DFT results

cubic Hf₃Fe (#223)
functional: DFT-HSE06
remark: not the ground state
enthalpy of formation: 0.23 eV atom⁻¹

tetragonal ZrSeS (#115)
functional: DFT-r2SCAN
cell volume per atom: 25.3 Å3/atom